Computed values

BeO(10-10)/cubic GeTe(100)
functional: r2SCAN+rVV10 with HSE06 band edges
valence offset (film less substrate): -4.07 eV
conduction offset (film less substrate): 5.25 eV

PbSe(100)/CaCl2(010)
functional: r2SCAN+rVV10 with HSE06 band edges
valence offset (film less substrate): 3.77 eV

AlGaAs2(100) [zincblende (110)]/InGaP2(112) [zincblende (110)], coincidence cell 3
functional: r2SCAN+rVV10 with HSE06 band edges
remark: not checked against measurements
valence offset (film less substrate): 0.15 eV
conduction offset (film less substrate): 0.11 eV

HfS2(0001)/Nb2O5(001)
functional: r2SCAN+rVV10 with HSE06 band edges
valence offset (film less substrate): 2.22 eV
conduction offset (film less substrate): -0.04 eV

GdNbO4(22-1)/BiO2(111)
functional: r2SCAN+rVV10 with HSE06 band edges
remark: 4f levels left out
valence offset (film less substrate): -0.32 eV
conduction offset (film less substrate): 2.55 eV

BaCu2Se2(001)/Ag2BaGeS4(110)
functional: r2SCAN+rVV10 with HSE06 band edges
valence offset (film less substrate): -0.20 eV
conduction offset (film less substrate): -0.13 eV

ThSe2(100)/InGaSb2(001) [zincblende (100)]
functional: r2SCAN+rVV10 with HSE06 band edges
valence offset (film less substrate): -1.42 eV
conduction offset (film less substrate): -0.48 eV

SnTe(110)/CdTe(110)
functional: HSE06
remark: this method missed its lab check
valence offset (film less substrate): 0.83 eV
conduction offset (film less substrate): -0.23 eV

LiBr(100)/ZnAl2Se4(100)
functional: r2SCAN+rVV10 with HSE06 band edges
valence offset (film less substrate): 0.42 eV
conduction offset (film less substrate): 3.33 eV

La2Hf2O7(110)/PbTe(110)
functional: r2SCAN+rVV10 with HSE06 band edges
valence offset (film less substrate): -3.84 eV

InP(110)/Ge(110), coincidence cell 3
functional: r2SCAN+rVV10
remark: this method missed its lab check
valence offset (film less substrate): -0.86 eV
conduction offset (film less substrate): -0.17 eV
experiment: the interface of Ge with InP: valence band offset 0.64 eV (Ge's edge is the higher, photoemission), conduction band offset 0.04 eV (Ge's edge is the higher, (110) face, amorphous Ge on InP(110), photoemission)

CuAlS2(110)/PbS(110)
functional: r2SCAN+rVV10 with HSE06 band edges
valence offset (film less substrate): -0.41 eV